crystal & symmetry & system & theory & remark & result & expt. \\
\hline
Sr3Ti2Si(BO3)6 & P-1 & - & r2SCAN meta-GGA & - & bulk modulus 126 GPa & - \\
MnGe2O6 & P4_2/mnm & temperature: 300, grain: 20 & r²SCAN+U & - & four-phonon scattering fraction for heat-carrying modes at 300 K from the Boltzmann transport equation with r2SCAN+U 2.6 %; phonon mean free path at 50% cumulative lattice thermal conductivity at 300 K (BTE, r2SCAN+U) 91.5 nm & - \\
ThTe2O6 & Pbcn & - & r²SCAN+rVV10 & - & mean free path above which phonons carry half of the heat at 300 K (Boltzmann transport, r²SCAN) 29.1 nm; isotopically pure average lattice thermal conductivity at 300 K (r2SCAN, BTE) 3.02 W/m-K; τ_4ph⁻¹/τ_tot⁻¹ for heat-carrying modes (r2SCAN-BTE, T = 300 K) 8.0 %; phonon thermal conductivity κ_ph in the direction where it is highest, from the Boltzmann equation with r2SCAN at 300 K 4.33 W/m-K & - \\
Mg2ScAsSe2 & P3m1 & - & r²SCAN+rVV10 & - & formation energy from the elements -1.45 eV/atom & - \\
27R-SiC & R3m & - & r2SCAN meta-GGA & - & crystal density 3.22 g/cc; energy relative to competing phases -299 meV atom⁻¹; E_coh 6.44 eV/atom & density 3.21 g/cm³ (27R); SiC (phase not stated): cohesive energy 1230 kJ/mol, or 6.374 eV per atom (enthalpy of atomization) \\
MgIr2O4 & Fd-3m & (311) surface & r2SCAN meta-GGA & may be polar & specific surface energy 1.60 J m⁻² & - \\
GaAlO3 & P63/mmc & - & HSE06 hybrid DFT & - & formation energy from the elements -2.50 eV/atom & - \\
Sc3Zr2N5 & I4/mmm & - & r²SCAN+rVV10 & - & lowest plasma energy ħω_p over all polarisations 5.07 eV; plasma frequency anisotropy ω_p,mid/ω_p,max along the principal axes 1; integrated solar absorptance A_sol of an optically flat surface 35 %; visible light transmittance of a film 10 nm thick 93 %; plasmonic figure of merit −ε′/ε″ at 633 nm 2.84; optical reflectivity at a wavelength of 633 nm 75 % & - \\
tetragonal TmAgTe2 & - & - & r2SCAN meta-GGA & - & crystal density 7.63 g/cc; energy relative to competing phases 5 meV atom⁻¹ & density 7.78 g/cm³ (tetragonal, AgGdTe2 type, X-ray) \\
In2Ge3SiS2 & P3m1 & - & r²SCAN+rVV10 & - & bulk modulus 42 GPa & - \\
Ta5S8 & P6_3/mmc & - & r2SCAN meta-GGA & - & root-mean-square Fermi speed ⟨v_F²⟩^(1/2) 1.86 10⁵ m/s; ω_p (E ∥ a) 1.37 eV; plasma energy along the b direction 1.37 eV; intraband plasma frequency for c-axis polarisation 1.19 eV & - \\
NaNiIO6 & P312 & - & HSE06 hybrid DFT & - & highest Γ-point phonon frequency without LO–TO splitting (HSE06) 742 cm⁻¹; maximum IR mode intensity calculated with HSE06 2937 km/mol per formula unit; total IR intensity per unit volume (HSE06) 42.91 km/mol per Å³; strongest IR line intensity normalized to the sum of all IR intensities, calculated with HSE06 62 %; position of the strongest IR peak (HSE06) 537 cm⁻¹ & - \\
pseudobrookite Sc2TiO5 & - & - & r²SCAN, of the electrons alone, at long wavelengths & - & birefringence Δn 0.064; refractive index 2.107 & - \\
TaOBr2 & C2/m & temperature: 300 & Boltzmann equation in r²SCAN+rVV10 & - & κ_l,avg (300 K, phonon BTE, r2SCAN) 9.35 W/m-K; smallest eigenvalue of the κ_L tensor at 300 K (r2SCAN-BTE) 0.88 W/m-K; lattice thermal conductivity anisotropy κ_max/κ_min at 300 K (dispersion-corrected r2SCAN) 16.4; mean phonon Γ/ω (r2SCAN+vdW, 300 K) 1.5 %; Wigner coherence term as a fraction of the total lattice thermal conductivity at 300 K (r2SCAN, Boltzmann transport) 2.00 % & - \\
Li2GeS3 & Imm2 & - & r²SCAN+rVV10 & - & volume 19.8 Å3/atom & - \\
OsIr7Al8 & Pm-3m & - & r2SCAN meta-GGA & - & G-modulus 148 GPa; Young's modulus 372 GPa & - \\